Computed values

Q: What does PBEsol at r²SCAN's lattice give for the As–N complex (As_Si–N_i) in 4H-SiC (4H polytype, charge +1, C1 symmetry, local vibrational mode: the 2nd highest of 4)?
A: The harmonic vibrational frequency is 990 1/cm.

Task: estimate the HSE06 hybrid DFT result for the Mg–K complex (Mg_Si–K_i) in low quartz (SiO2) (charge 0, spin 1/2, about C1 symmetry, nucleus: O with 1 Si at 1.61 Å, 1 Mg at 2.03 Å and 1 K at 2.43 Å, 2.37 Å from the atom with the most spin) (remark: HSE06, which gave the structure, may spread the hole too far).
Answer: principal component of A(¹⁷O) with the smallest absolute value -21.1 MHz, intermediate-magnitude principal value of the ¹⁷O hyperfine tensor -22.0 MHz, largest-magnitude principal value of the ¹⁷O hyperfine tensor -189 MHz and A_iso^core(¹⁷O) 46.0 MHz